PRuSe in P2₁/c, #14 | r2SCAN | m*_DOS,e: 1.81 m₀ | electron effective mass in the lightest direction: 0.60 m₀ | electron effective mass in the heaviest direction: 3.57 m₀ | CB to CB+1 separation ΔE at the CBM k-point: 0.32 eV | hole DOS mass: 0.85 m₀ | hole effective mass in the lightest direction: 0.31 m₀
tin(II) oxide (SnO) in P2₁/c, #14 | r2SCAN | m*_DOS,e: 1.48 m₀ | electron effective mass in the lightest direction: 0.33 m₀ | electron effective mass in the heaviest direction: 3.07 m₀ | CB to CB+1 separation ΔE at the CBM k-point: 1.21 eV | hole DOS mass: 1.05 m₀ | hole effective mass in the lightest direction: 0.38 m₀
Bi₄BrI₃ in Cm, #8 | r2SCAN+rVV10 | m*_DOS,e: 0.37 m₀ | electron effective mass in the lightest direction: 0.12 m₀ | electron effective mass in the heaviest direction: 1.97 m₀ | CB to CB+1 separation ΔE at the CBM k-point: 0.73 eV | hole DOS mass: 1.45 m₀ | hole effective mass in the lightest direction: 0.52 m₀
manganous sulfide (MnS) in P6₃/mmc, #194 | r2SCAN+rVV10 | m*_DOS,e: 1.73 m₀ | electron effective mass in the lightest direction: 0.70 m₀ | electron effective mass in the heaviest direction: 0.99 m₀ | CB to CB+1 separation ΔE at the CBM k-point: 0.33 eV | hole DOS mass: 0.88 m₀ | hole effective mass in the lightest direction: 0.55 m₀
H₆MgSr₂ in P3̄m1, #164 | r2SCAN+rVV10 | m*_DOS,e: 1.48 m₀ | electron effective mass in the lightest direction: 0.39 m₀ | electron effective mass in the heaviest direction: 0.54 m₀ | CB to CB+1 separation ΔE at the CBM k-point: 1.20 eV | hole DOS mass: 2.09 m₀ | hole effective mass in the lightest direction: 0.32 m₀
K3OBr in Pm-3m | r2SCAN+rVV10 | m*_DOS,e: 0.39 m₀ | electron effective mass in the lightest direction: 0.40 m₀ | electron effective mass in the heaviest direction: 0.40 m₀ | CB to CB+1 separation ΔE at the CBM k-point: 1.57 eV | hole DOS mass: 5.47 m₀ | hole effective mass in the lightest direction: 1.83 m₀
KMn2AsSe in I4mm | r2SCAN+rVV10 | m*_DOS,e: 2.17 m₀ | electron effective mass in the lightest direction: 1.37 m₀ | electron effective mass in the heaviest direction: 1.49 m₀ | CB to CB+1 separation ΔE at the CBM k-point: 0.27 eV | hole DOS mass: 1.63 m₀ | hole effective mass in the lightest direction: 0.31 m₀
HgMoO4 in I41/a | r2SCAN | m*_DOS,e: 0.96 m₀ | electron effective mass in the lightest direction: 0.52 m₀ | electron effective mass in the heaviest direction: 0.93 m₀ | CB to CB+1 separation ΔE at the CBM k-point: 0.57 eV | hole DOS mass: 7.86 m₀ | hole effective mass in the lightest direction: 2.68 m₀
CrLiS₂ in I4₁/amd, #141 | r2SCAN+rVV10 | m*_DOS,e: 0.97 m₀ | electron effective mass in the lightest direction: 0.27 m₀ | electron effective mass in the heaviest direction: 15.7 m₀ | CB to CB+1 separation ΔE at the CBM k-point: 0.31 eV | hole DOS mass: 1.91 m₀ | hole effective mass in the lightest direction: 0.63 m₀
Cl₂SeZn₂ in I4̄m2, #119 | r2SCAN+rVV10 | m*_DOS,e: 0.28 m₀ | electron effective mass in the lightest direction: 0.28 m₀ | electron effective mass in the heaviest direction: 0.31 m₀ | CB to CB+1 separation ΔE at the CBM k-point: 1.99 eV | hole DOS mass: 5.20 m₀ | hole effective mass in the lightest direction: 0.60 m₀
GeMgSr in Pnma, #62 | r2SCAN+rVV10 | m*_DOS,e: 0.53 m₀ | electron effective mass in the lightest direction: 0.12 m₀ | electron effective mass in the heaviest direction: 0.95 m₀ | CB to CB+1 separation ΔE at the CBM k-point: 0.24 eV | hole DOS mass: 0.61 m₀ | hole effective mass in the lightest direction: 0.30 m₀
Na3VSe4 in I-43m | r2SCAN | m*_DOS,e: 1.704 m₀ | electron effective mass in the lightest direction: 1.09 m₀ | electron effective mass in the heaviest direction: 1.09 m₀ | CB to CB+1 separation ΔE at the CBM k-point: 0.00 eV | hole DOS mass: 1.643 m₀ | hole effective mass in the lightest direction: 0.747 m₀
AlLiSb in P3̄m1, #164 | r2SCAN+rVV10 | m*_DOS,e: 0.96 m₀ | electron effective mass in the lightest direction: 0.25 m₀ | electron effective mass in the heaviest direction: 0.44 m₀ | CB to CB+1 separation ΔE at the CBM k-point: 0.59 eV | hole DOS mass: 0.37 m₀ | hole effective mass in the lightest direction: 0.12 m₀
Ca₂I₇In₃ in Immm, #71 | r2SCAN | m*_DOS,e: 1.43 m₀ | electron effective mass in the lightest direction: 0.66 m₀ | CB to CB+1 separation ΔE at the CBM k-point: 0.79 eV | hole DOS mass: 1.11 m₀ | hole effective mass in the lightest direction: 0.26 m₀ | splitting between the top two valence bands at the VBM: 0.88 eV
Mn₃SnTe₄ in R3̄m, #166 | r2SCAN+rVV10 | m*_DOS,e: 3.39 m₀ | electron effective mass in the lightest direction: 0.89 m₀ | electron effective mass in the heaviest direction: 1.44 m₀ | CB to CB+1 separation ΔE at the CBM k-point: 0.11 eV | hole DOS mass: 0.82 m₀ | hole effective mass in the lightest direction: 0.19 m₀
rhombohedral ZnIn2S4 in R3m | r2SCAN | m*_DOS,e: 0.17 m₀ | electron effective mass in the lightest direction: 0.16 m₀ | electron effective mass in the heaviest direction: 0.19 m₀ | CB to CB+1 separation ΔE at the CBM k-point: 1.55 eV | r²SCAN hole DOS mass mdh: 2.43 m₀ | hole effective mass in the lightest direction: 0.56 m₀
NiO₄Te in Cmmm, #65 | r2SCAN+rVV10 | m*_DOS,e: 0.42 m₀ | electron effective mass in the lightest direction: 0.37 m₀ | electron effective mass in the heaviest direction: 0.49 m₀ | CB to CB+1 separation ΔE at the CBM k-point: 2.33 eV | hole DOS mass: 3.26 m₀ | hole effective mass in the lightest direction: 2.83 m₀
sinoite (disilicon dinitride oxide) | r2SCAN | m*_DOS,e: 0.46 m₀ | electron effective mass in the lightest direction: 0.44 m₀ | electron effective mass in the heaviest direction: 0.50 m₀ | CB to CB+1 separation ΔE at the CBM k-point: 1.65 eV | hole DOS mass: 2.93 m₀ | hole effective mass in the lightest direction: 2.17 m₀
Sr2SnSiO6 in Fm-3m | r2SCAN | m*_DOS,e: 0.29 m₀ | electron effective mass in the lightest direction: 0.30 m₀ | electron effective mass in the heaviest direction: 0.30 m₀ | CB to CB+1 separation ΔE at the CBM k-point: 3.32 eV | hole DOS mass: 4.80 m₀ | hole effective mass in the lightest direction: 1.73 m₀
spinel CdS₄Y₂ in Fd3̄m, #227 | r2SCAN | m*_DOS,e: 0.272 m₀ | electron effective mass in the lightest direction: 0.282 m₀ | electron effective mass in the heaviest direction: 0.282 m₀ | CB to CB+1 separation ΔE at the CBM k-point: 1.16 eV | hole DOS mass: 2.77 m₀ | hole effective mass in the lightest direction: 1.09 m₀
Tl2PbHfS4 in C2/c | r2SCAN+rVV10 | m*_DOS,e: 0.32 m₀ | electron effective mass in the lightest direction: 0.24 m₀ | electron effective mass in the heaviest direction: 0.43 m₀ | CB to CB+1 separation ΔE at the CBM k-point: 0.98 eV | hole DOS mass: 0.42 m₀ | hole effective mass in the lightest direction: 0.25 m₀
CuNa₂P in Cmcm, #63 | r2SCAN+rVV10 | m*_DOS,e: 0.44 m₀ | electron effective mass in the lightest direction: 0.11 m₀ | electron effective mass in the heaviest direction: 1.00 m₀ | CB to CB+1 separation ΔE at the CBM k-point: 0.18 eV | hole DOS mass: 1.05 m₀ | hole effective mass in the lightest direction: 0.38 m₀
Br₄Ge₂Te₃ in P3̄m1, #164 | r2SCAN | m*_DOS,e: 0.37 m₀ | electron effective mass in the lightest direction: 0.27 m₀ | electron effective mass in the heaviest direction: 1.14 m₀ | CB to CB+1 separation ΔE at the CBM k-point: 0.21 eV | hole DOS mass: 4.02 m₀ | hole effective mass in the lightest direction: 0.47 m₀
AgCuI₂ in P4̄m2, #115 | r2SCAN+D4 | m*_DOS,e: 0.19 m₀ | minimum energy separation to the next conduction band for states near the CBM: 1.84 eV | electron effective mass in the lightest direction: 0.20 m₀ | electron effective mass in the heaviest direction: 0.20 m₀ | CB to CB+1 separation ΔE at the CBM k-point: 1.92 eV | hole DOS mass: 1.84 m₀